{"compound": "Zr₄Ti₃Al₅V₄", "space_group": "I4mm, #107", "system": "keeping the Zr₄Ti₃Mn₅V₄ lattice", "method": "TM", "electronic DOS in a window of about ±0.4 eV centered on the Fermi energy [states/eV per atom]": 1.107}
{"compound": "YSc2In2N5", "space_group": "C2/c", "method": "GGA-PBEsol", "atomic volume [Å3/atom]": 12.4}
{"compound": "Co2Pt2CuRu2", "space_group": "Pm", "method": "SevenNet-l3i5 (machine-learned potential)", "atomic volume [Å3/atom]": 13.5}
{"compound": "Mg₂Ag₃PdAl₄", "space_group": "P1, #1", "method": "r2SCAN meta-GGA", "a [Å]": 5.290, "lattice parameter b [Å]": 5.307, "c [Å]": 6.947, "D_calc [g/cm3]": 5.723, "mean nearest-neighbour distance [Å]": 2.652, "smallest first-neighbour distance of palladium [Å]": 2.511}
{"compound": "Co3Pt3Cu", "space_group": "Cm", "system": "+2.25% shear strain between [001] and [010]", "method": "HSE06 hybrid DFT", "calculated E_g [eV]": 0.00}
{"compound": "Cs₄CrS₄", "space_group": "I4̄2m, #121", "method": "optB88-vdW", "total magnetic moment per atom [Bohr magnetons per atom]": 0.22}
{"compound": "K2MgZrSe3S", "space_group": "P1", "method": "SCAN+rVV10", "remark": "doubtful: it includes the strain energy of another functional's geometry", "total energy with respect to the Pm-ordered phase [meV atom⁻¹]": 4.603}
{"compound": "HgZn₂Te₃", "space_group": "Imm2, #44", "method": "GGA-PBEsol", "formation energy [eV/atom]": -0.31}
{"compound": "Mn2CoPtNi2", "space_group": "P4mm", "method": "GGA-PBEsol", "bulk modulus B_0 [GPa]": 174}
{"compound": "ordered AlSb₀.₅As₀.₅", "space_group": "P6̄m2, #187", "method": "sX-LDA", "electronic DOS in a window of about ±0.4 eV centered on the Fermi energy [states/eV per atom]": 0.300}
{"compound": "CaPt2Au4", "space_group": "I4/mmm", "method": "r2SCAN meta-GGA", "a [Å]": 6.896, "c [Å]": 5.461, "D_calc [g/cm3]": 15.58, "mean nearest-neighbour distance [Å]": 2.788, "smallest first-neighbour distance of platinum [Å]": 2.731, "maximum first-shell Pt–neighbour separation r_max [Å]": 2.833}
{"compound": "InLu5N6", "space_group": "C2/m", "method": "GGA-PBEsol", "hole effective mass m_h* harmonically averaged over directions [m_e]": 0.374, "modulus of rigidity (Hill average) [GPa]": 131.2, "Hill-averaged Young's modulus [GPa]": 317.7, "Poisson's ratio (Hill)": 0.211, "v_L (polycrystal) [km s⁻¹]": 5.598}
{"compound": "K2IrBr5", "space_group": "P4/mmm", "method": "DFT-LDA", "formation energy [eV/atom]": -1.32}
{"compound": "GaAlO₃", "space_group": "Cmc2₁, #36", "method": "DFT-LDA", "remark": "doubtful: it includes the strain energy of another functional's geometry", "formation energy [eV/atom]": -2.62}
{"compound": "KYZnCl₆", "space_group": "P312, #149", "method": "GGA-PBEsol", "remark": "without LO-TO splitting", "highest optical phonon frequency at Γ [cm-1]": 269}
{"compound": "CrCdO6I", "space_group": "P-31m", "method": "MS-B86bl", "largest local spin magnetic moment μ_spin [μ_B]": 1.720}
{"compound": "K₂ZnS₂", "space_group": "Ibam, #72", "method": "GGA-PBEsol", "electron effective mass [m_e]": 0.29}
{"compound": "SrCaWO₅", "space_group": "P1, #1", "method": "r2SCAN meta-GGA", "atomic volume [Å3/atom]": 16.2}
{"compound": "As4SO7", "space_group": "P-1", "method": "HSE06+D3(BJ)", "calculated smallest direct gap [eV]": 4.384}
{"compound": "RbFeGaF6", "space_group": "P312", "method": "GGA-PBEsol", "remark": "without LO-TO splitting", "highest optical phonon frequency at Γ [cm-1]": 494}
{"compound": "fcc Ar", "system": "at p = 4.5 GPa", "method": "r2SCAN meta-GGA", "electron effective mass [m_e]": 0.48, "lab value": "Ar (solid, Fm-3m) at ambient pressure: electron mass = 0.5 m_e (from Wannier series of Xe impurity, impurity exciton spectra)"}
{"compound": "Y₂AuMg", "space_group": "Fm3̄m, #225", "method": "SCAN+rVV10", "formation energy [eV/atom]": -0.59}
{"compound": "Ru₃Ag₂Co₂", "space_group": "C2/m, #12", "method": "GGA-PBEsol", "⟨d⟩ from the Ag site to its 12 NNs [Å]": 2.736}
{"compound": "V₂Ti₄C₃N₃", "space_group": "P3m1, #156", "method": "GGA-PBEsol", "spin polarization near the Fermi level [%]": 10.56, "modulus of rigidity (Hill average) [GPa]": 121.0, "Hill-averaged Young's modulus [GPa]": 316.0, "elastic modulus C11 [GPa]": 481.6, "elastic modulus C12 [GPa]": 161.6, "elastic modulus C13 [GPa]": 116.7}
{"compound": "Mg₂Al", "space_group": "Cmcm, #63", "method": "OFR2", "calculated E_g [eV]": 0.00}
{"compound": "Cd3PbTe4", "space_group": "Pm-3m", "method": "MACE-MPA-0 (machine-learned potential)", "v_L (polycrystal) [km s⁻¹]": 3.015, "transverse acoustic velocity v_T in polycrystalline form [km s⁻¹]": 1.602, "Debye temperature (elastic) [K]": 170.3}
{"compound": "CsBe₄As₃", "space_group": "P4/mmm, #123", "method": "GGA-PBEsol", "electron effective mass [m_e]": 0.35}
{"compound": "ordered Zr₀.₇₅Ti₀.₂₅Se₂", "space_group": "Cmmm, #65", "system": "+3% strain along [010], no Poisson relaxation", "method": "PET-OMat-S (machine-learned potential)", "total energy per atom referenced to zero strain [meV atom⁻¹]": 9.359, "σ_uniaxial (tensile > 0) [GPa]": 3.642}
{"compound": "AuGaClBr₃", "space_group": "P1, #1", "method": "PBEsol+D3", "hole effective mass m_h* harmonically averaged over directions [m_e]": 1.071}
{"compound": "1T-TaTe₂", "space_group": "P3̄m1, #164", "method": "r2SCAN+rVV10", "electronic DOS in a window of about ±0.2 eV centered on the Fermi energy [states/eV per atom]": 0.579, "average band velocity magnitude at E_F [10⁵ m/s]": 5.161, "energy relative to the P63/mmc phase [meV atom⁻¹]": 8.85}
{"compound": "C6Cl2N2S4", "space_group": "P21/c", "method": "rVV10", "calculated smallest direct gap [eV]": 0.840}
{"compound": "PtCu", "space_group": "Pm3̄m, #221", "method": "MEAM (force field)", "atomic volume [Å3/atom]": 12.9}